DFT results

At the DFT-r2SCAN level, BaPbO2 [C2/c] shows a calculated electronic band gap of 2.17 eV.
According to DFT-PBEsol, the (100) face of scandium tantalum carbide Sc4TaC4 [C2/m] has a γ_surf of 1.36 J m⁻².